Simulation summary

When a Zn atom (neighbours O at 1.82, 1.94 and 1.97 Å; nearest metal Ga at 2.67 Å; 1.77 Å from the defect) at an O vacancy (charge +2; the missing O was bonded to 1 Ga and 3 Zn; nearest metals Zn at 1.8 Å, Ga at 2.0 Å, Zn at 2.8 Å, Zn at 2.8 Å and In at 3.5 Å) in low-density amorphous InGaZnO4 (5.24 g/cm³) is calculated with r²SCAN (remark: not checked against measurements; a learned potential made the glass; includes a lasting rearrangement of the glass; without the cell's charged background, about 0.2 eV higher per unit of positive charge; with the core hole its sign may differ), the initial-state zinc 1s core-electron binding energy minus its mean value in the film without defects is 0.67 eV and the initial-state zinc 1s core-electron binding energy minus that of the same atom without the defect is 0.75 eV.